Computed values

Formula  Symmetry  Functional  Remark  Formation energy [eV per atom]
NNb2Zr  P4/nmm  HSE  doubtful: it includes the strain energy of another functional's geometry  -0.9
CoLa6Sn2  P-62m  PET-OMat-S (machine-learned potential)  -  -0.4